{"compound": "the reaction MoO2(CH3)Cl* + H* → MoO2Cl* + CH4* on Mo(111)", "method": "harmonic transition-state theory on RPBE//rev-vdW-DF2", "log10 of the forward rate coefficient in s⁻¹ per surface site at 200 °C, for unit coverages of the reactants": 5.7, "log10 of the forward rate coefficient in s⁻¹ per surface site at 300 °C, for unit coverages of the reactants": 7.1, "log10 of the forward rate coefficient in s⁻¹ per surface site at 400 °C, for unit coverages of the reactants": 8.1, "log10(k_rev/s⁻¹) at 300 °C, per site at unit coverages": 3.0}
{"compound": "the reaction CH3CH(CH3)CH(CH3)CH3* → CH3CH(CH3)C(CH3)CH3* + H* on Ru(10-11)", "method": "harmonic transition-state theory on RPBE//rev-vdW-DF2", "remark": "the reactant is unbound in this method, so this means little", "log10(kf/s⁻¹) at 200 °C": 1.7, "log10(kf/s⁻¹) at 300 °C": 3.5, "log10(kf/s⁻¹) at 400 °C": 4.8}
{"compound": "step from cyclo[C(CH2)CHCHCHCH]* and O* (initial state) to cyclo[C(CH)CHCHCHCH]* and OH* (final state) on the Rh(111) facet", "method": "harmonic transition-state theory on rev-vdW-DF2", "remark": "this method missed its lab check on barriers", "log10 of the forward rate coefficient in s⁻¹ per surface site at 200 °C, for unit coverages of the reactants": -3.0, "log10 of the forward rate coefficient in s⁻¹ per surface site at 300 °C, for unit coverages of the reactants": -0.2, "log10 of the forward rate coefficient in s⁻¹ per surface site at 400 °C, for unit coverages of the reactants": 1.8, "log10(k_rev/s⁻¹) at 300 °C, per site at unit coverages": 5.8}